| Compound | System | Theory | Net spin on the atom (in its Voronoi cell) [electrons] |
|---|---|---|---|
| monoclinic hafnia | niobium–yttrium complex (NbHf–YHf), charge +1, spin 1/2, about C1 symmetry, nucleus: Hf with 7 O at 2.06 to 2.18 Å, 2.16 Å from the atom with the most spin | DD-PBE0 on HSE06 geometries | -0.014 |